Calculated properties

| Compound | Space group | Case | Functional | Remark | Result |
|---|---|---|---|---|---|
| Rh3IrAl4 | P4/mmm, #123 | under biaxial strain of -2% in the (110) plane | HSE06 hybrid DFT | - | near-Fermi-level density of states (DOS, window half-width ≈ 0.2 eV) 0.169 states/eV per atom; E_strain 15.34 meV atom⁻¹; ⟨σ_∥⟩ (tension positive) -9.802 GPa |
| Mn4Ni5 | I4/mmm, #139 | - | r2SCAN+rVV10 | not the ground state | ΔH_f -0.2 eV/atom |